Calculated properties

Within r2SCAN, a (001)-oriented surface of PPtS in P213 (film thickness 8.7 Å) is found to have a work function φ of 5.42 eV. A two-dimensional crystal of Al2S2Se in C2/m (N = 2 layers) was studied in MGGAC, where its EA equals 3.40 eV.